With rev-vdW-DF2, we obtain for the reaction AlCpI2* → AlCpI* + I* on Al-terminated NiAl(100) an aluminum-iodine distance in the activated complex (bond being broken) of 3.68 Å, an imaginary frequency of the transition state (magnitude, rigid slab) of 18 cm⁻¹, a net charge on the adsorbate at the saddle point (Bader partitioning) of -3.19 e and a ZPVE correction to the forward barrier height of -0.01 eV.